amorphous phase of In-Ga-Zn-O with 2:1:1 cation stoichiometry, In atom (neighbours O at 2.06, 2.09, 2.13, 2.23 and 2.26 Å; nearest metal Ga at 3.04 Å; 2.41 Å from the defect) at an O vacancy (charge +1; the missing O was bonded to 3 In and 1 Zn; nearest metals In at 1.9 Å, Zn at 2.2 Å, In at 2.3 Å, In at 2.4 Å and Ga at 3.3 Å); r2SCAN meta-GGA (remark: not checked against measurements; a learned potential made the glass; this method's Ga and In couplings were 30 to 70% too small in two measured radicals; the isotropic part lacks core polarization; this form is never the stable one in HSE06); isotropic ¹¹⁵In hyperfine coupling 531 MHz; principal ¹¹⁵In hyperfine value (smallest in size) 504 MHz; principal ¹¹⁵In hyperfine value (middle in size) 507 MHz; principal ¹¹⁵In hyperfine value (largest in size) 584 MHz
β-phase Si3N4 (0001) surface with areal densities of 6.0 NH2/nm² and 6.0 NH/nm², band of the symmetric Hf-O stretch of O bonded to C and Hf (one mode per cell) at the reacting site after the step N-H* + Hf(OMe)4 → N-Hf(OMe)3* + MeOH, 1.5 nm² cell; GGA-PBEsol (remark: not checked against measurements; the product may have lower forms; less sure, as it couples to atoms that were held; rough, from few k-points); infrared intensity (per cell, summed over both in-plane directions) 1.1 km/mol